LDA gives CsSrH2F (space group P4/mmm) (at 1.5 GPa) a static k value of 21.1. PBEsol gives NbSbP2O10 (space group No. 99) (-0.8% biaxial strain in the (001) plane) a static k value of 11.9. PBEsol gives Zn2Ga2O5 (space group No. 160) (remark: doubtful) a static k value of 13.0. PBEsol gives ilmenite-type ZnSnO3 a static k value of 14.9. r2SCAN gives Sn2CN4 (space group No. 41) (-1.2% uniaxial strain along [001]) a static k value of 10.2. r2SCAN predicts that ordered In0.25Al0.75P0.75As0.25 (space group No. 25) (at 4.5 GPa) has a static k value of 10.0. PBEsol gives ordered NaAuBaTe0.5Se1.5 (space group No. 1) a static k value of 11.8. r2SCAN gives scheelite HfGeO4 (+1.2% biaxial strain in the (001) plane) a static k value of 16.6. r2SCAN+D4 gives RbHS (space group No. 11) a static k value of 5.7. PBEsol predicts that SiO2 (space group P21) has a static k value of 4.0. As measured, SiO2 (amorphous, fused quartz) has a static permittivity of 3.9 (at 1 MHz). r2SCAN gives SrAl4O7 (space group C2/c) (+2% uniaxial strain along [010], other dimensions held) a static k value of 7.4. PBEsol predicts that Li2ThSnSe4 (space group P2/m) (-1% biaxial strain in the (001) plane) (remark: doubtful) has a static k value of 32.2. r2SCAN gives P2O3 (space group No. 43) a static k value of 4.9. As measured, P2O3 (P21/m) has a static permittivity of 3.2 (295 K, solid at melting point, slightly impure sample). PBEsol gives ZnIn2Se4 (space group No. 111) (remark: doubtful) a static k value of 11.9. r2SCAN predicts that Mg2Zn3CdO6 (space group No. 1) has a static k value of 8.0. PBEsol gives RbKSe (space group No. 216) a static k value of 6.3. r2SCAN+D3(BJ) gives Sr2H3Br (space group No. 164) a static k value of 10.1. r2SCAN gives Cd5MgS4Te2 (space group Pmm2) (remark: doubtful) a static k value of 9.4. PBEsol predicts that Cs2K2OCl2 (space group I4/mmm) has a static k value of 9.9. r2SCAN+D4 gives CuPS3 (space group P42/mnm) (+3.6% uniaxial strain along [001], other dimensions held) a static k value of 8.7. PBEsol gives MgCdSe2 (space group P-4m2) (+1.5% biaxial strain in the (100) plane) (remark: doubtful) a static k value of 9.1. LDA predicts that BaBiAsO6 (space group P312) (on the lattice of SrBiAsO6) has a static k value of 13.0. r2SCAN gives CsVN2 (space group Fd-3m) (remark: doubtful) a static k value of 55.1. PBEsol predicts that Sn3PO4F3 (space group No. 1) (on the lattice of Ge3PO4F3) has a static k value of 17.5. r2SCAN predicts that KZrPO5 (space group No. 15) has a static k value of 22.5. r2SCAN predicts that ZrSiO4 (space group I41/amd) (+3% biaxial strain in the (110) plane) has a static k value of 14.0. In the lab, unstrained ZrSiO4 (tetragonal, I41/amd) shows a static permittivity of 12. PBEsol predicts that BaSr3Mg2Sb2As2 (space group Cm) (remark: doubtful) has a static k value of 16.4. r2SCAN gives wolframite-type GaTaO4 (space group P2/c) (+1% uniaxial strain along [100]) a static k value of 21.3. r2SCAN predicts that ordered In0.25Ga0.5Al0.25As0.25P0.75 (space group No. 8) has a static k value of 11.7. PBEsol gives CaMg2H6 (space group No. 123) (+2.4% biaxial strain in the (110) plane, other dimensions held) a static k value of 15.2. PBEsol gives ZnTiN2 (space group No. 122) a static k value of 15.3. PBEsol gives Ag2Cu2TiS4 (space group I-42m) a static k value of 9.6.